hydroxylated wurtzite ZnO(0001), with 5.6 bridging OH per nm², recoil ejection of OH from the surface, individual trajectory after a 4.499 eV surface-normal kick toward the vacuum on OH as a whole, linked to the slab by 3 O–Zn bonds, its O located 0.96 Å below the uppermost atom, 1.08 nm² cell at 0 K; r²SCAN molecular dynamics; net spin moment inside the atomic spheres of the OH at 7.74 fs 0.00 μ_B; net spin moment inside the atomic spheres of the OH at 16.45 fs 0.00 μ_B; net spin moment inside the atomic spheres of the OH at 25.45 fs 0.00 μ_B; net spin moment inside the atomic spheres of the OH at 37.45 fs 0.00 μ_B; net spin moment inside the atomic spheres of the OH at 50.95 fs 0.34 μ_B